compound	system	method	remark	result
AlH2(N(CH3)2) adsorbed on Al/Sc-terminated Al3Sc(111)	-	r2SCAN+rVV10//rev-vdW-DF2	the same calculation in rev-vdW-DF2 missed its lab check	chemisorption or physisorption energy (negative if bound) -2.19 eV; E_f (vs. Al(s), CH₄(g), NH₃(g), H₂(g)) 0.56 eV
HfCl₄ on the Si(100)-(2×1):Br surface, one Br on every dimer atom	intact molecule, surface coverage 0.85 nm^-2	RPBE-D3//r2SCAN+rVV10	not checked against measurements	E_slab+ads − E_slab − E_ads,free -0.32 eV
NH2 adsorbed on amorphous Si3N4 with 4.3 NH2 and 4.3 NH per nm²	coverage 0.86 per nm², intact	r2SCAN+rVV10	not checked against measurements; one small patch, and a learned potential made the glass; the surface is metastable, as it has a lower form; a bond of the surface opens	E_slab+ads − E_slab − E_ads,free -1.80 eV
NH₃ adsorbed on α-Al₂O₃(1-102) fluorinated to 8.2 terminal (μ1) F and 8.2 bridging F per nm²	intact molecule, surface coverage 0.82 nm^-2	HSE06-D3//r2SCAN+rVV10	not checked against measurements; the surface is metastable, as it has a lower form; a bond of the surface opens	E_slab+ads − E_slab − E_ads,free -1.51 eV
TiF₄ adsorbed on the Si-terminated C54-TiSi₂(111) surface precovered with 8.8 Si atoms/nm²	in-plane cell area 1.36 nm²	rev-vdW-DF2	this method missed its lab check on clean surfaces	chemisorption or physisorption energy (negative if bound) -0.26 eV; change in adsorption energy relative to the clean surface (positive = weaker binding) -0.04 eV
SiH3(NEt2) adsorbed on bare Ge(100), with buckled dimers (p(2×2))	intact molecule, surface coverage 0.78 nm^-2	HSE06-D3//r2SCAN+rVV10	the same calculation in r2SCAN+rVV10 missed its lab check	E_slab+ads − E_slab − E_ads,free -1.54 eV
HCl on unpassivated, bare Au(111)	intact molecule, surface coverage 0.86 nm^-2	r2SCAN+rVV10	this method missed its lab check; the real surface's reconstruction is left out	E_slab+ads − E_slab − E_ads,free -0.26 eV
Sn(NMe2)4 adsorbed on bare NiAl(110)	intact molecule, surface coverage 1.08 nm^-2	rev-vdW-DF2	the same calculation in r2SCAN+rVV10 missed its lab check; partly dissociated, with a bond stretched by over 18%	E_slab+ads − E_slab − E_ads,free -3.22 eV
CO on the dehydroxylated, siloxane-bridged α-quartz SiO₂(0001) surface	intact molecule, surface coverage 0.70 nm^-2	ωB97M-V//r2SCAN+rVV10	not checked against measurements	E_slab+ads − E_slab − E_ads,free -0.13 eV
MeCpH adsorbed on Ru(0001)	MeCpH: 1-methylcyclopentadiene	rev-vdW-DF2	this method missed its lab check	chemisorption or physisorption energy (negative if bound) -2.40 eV; E_f (vs. CH₄(g), H₂(g)) 4.07 eV
NH3 adsorbed on GaN(0001), with OH on three in four of the top Ga atoms and H2O on the rest	coverage 0.95 per nm², intact	HSE06-D3//r2SCAN+rVV10	not checked against measurements; the slab has an unscreened polarization field; the surface is metastable, as it has a lower form; at best metastable, as a reacted form is lower in r2SCAN+rVV10	E_slab+ads − E_slab − E_ads,free -0.59 eV
atomic Cl adsorbed on Si-terminated CoSi2(111) precovered with 8.1 Cl per nm²	in-plane cell area 1.12 nm²	r2SCAN+rVV10//rev-vdW-DF2	the same calculation in rev-vdW-DF2 missed its lab check on clean surfaces; the surface itself rearranges	chemisorption or physisorption energy (negative if bound) -1.68 eV; change in adsorption energy relative to the clean surface (positive = weaker binding) 1.68 eV
SiCl₃I adsorbed on Si-terminated MnP-type RhSi(011) (axes b < a < c)	-	RPBE//rev-vdW-DF2	the same calculation in rev-vdW-DF2 missed its lab check	chemisorption or physisorption energy (negative if bound) 0.25 eV; formation energy with HCl(g), SiH₄(g), HI(g) and H₂(g) as reference species -2.36 eV
N₂ adsorbed on tetragonal MoSi₂(110) with mixed Mo/Si termination	-	RPBE//rev-vdW-DF2	the same calculation in rev-vdW-DF2 missed its lab check	chemisorption or physisorption energy (negative if bound) -0.56 eV; E_f (vs. NH₃(g), H₂(g)) 1.05 eV
CH₃C(CH₂)CH₃ adspecies on the Al termination of Al₃Ti(110)	-	RPBE//rev-vdW-DF2	the same calculation in rev-vdW-DF2 missed its lab check	chemisorption or physisorption energy (negative if bound) 0.11 eV; E_f (vs. CH₄(g), H₂(g)) 3.79 eV
CH₃OH adsorbed on CoAl(110) exposing both Al and Co atoms	-	RPBE//rev-vdW-DF2	the same calculation in rev-vdW-DF2 missed its lab check	chemisorption or physisorption energy (negative if bound) -0.12 eV; reaction energy to form it from the gases CH₄, H₂O and H₂ 1.17 eV
ClF3 adsorbed on hydroxylated monoclinic ZrO2(-111), with 4.5 bridging OH per nm²	coverage 0.75 per nm², intact	ωB97M-V//r2SCAN+rVV10	not checked against measurements; at best metastable, as a reacted form is lower in r2SCAN+rVV10	E_slab+ads − E_slab − E_ads,free -1.25 eV
HfCl₄/aminated m-HfO₂(001) (3.8 μ-NH₂ and 3.8 μ-OH per nm²)	intact molecule, surface coverage 0.95 nm^-2	RPBE-D3//r2SCAN+rVV10	not checked against measurements; the surface is metastable, as it has a lower form	E_slab+ads − E_slab − E_ads,free -1.81 eV
3-hexyne adsorbed on bare Mo(110)	intact molecule, surface coverage 0.89 nm^-2	rev-vdW-DF2	the same calculation in r2SCAN+rVV10 missed its lab check	E_slab+ads − E_slab − E_ads,free -4.14 eV
CoCp2 adsorbed on bare AlN(10-10)	intact molecule, surface coverage 1.08 nm^-2	rev-vdW-DF2//r2SCAN+rVV10	not checked against measurements; partly dissociated, with a bond stretched by over 18%; a dense layer's value rather than a lone molecule's; at best metastable, as a reacted form is lower in r2SCAN+rVV10	E_slab+ads − E_slab − E_ads,free -1.04 eV
Al(CH3)3 adsorbed on Al-terminated θ-CuAl2(001) precovered with 2.2 dmap per nm²	1.83 nm² cell, dmap: 1-dimethylamino-2-propoxide	r2SCAN+rVV10//rev-vdW-DF2	the same calculation in rev-vdW-DF2 missed its lab check on clean surfaces; the surface itself rearranges	chemisorption or physisorption energy (negative if bound) -1.28 eV
clean MgO(100) with adsorbed B₂H₆	intact molecule, surface coverage 0.71 nm^-2	r2SCAN+rVV10 in VASP	not checked against measurements; at best metastable, as a reacted form is lower in r2SCAN+rVV10	E_slab+ads − E_slab − E_ads,free -0.34 eV
N₂O on fluorinated β-Ga₂O₃(010) (2.9 terminal F and 8.7 bridging F per nm²)	intact molecule, surface coverage 0.73 nm^-2	ωB97M-V//r2SCAN+rVV10	not checked against measurements; the surface is metastable, as it has a lower form	E_slab+ads − E_slab − E_ads,free -0.71 eV
Si₂Cl₆ on Si-terminated HfSi(210) (b < c < a setting)	-	r2SCAN+rVV10//rev-vdW-DF2	the same calculation in rev-vdW-DF2 missed its lab check; a pose with a barely broken bond is lower; some starts fell apart, so it may be short-lived	chemisorption or physisorption energy (negative if bound) -1.46 eV; reaction energy to form it from the gases HCl, SiH₄ and H₂ -6.37 eV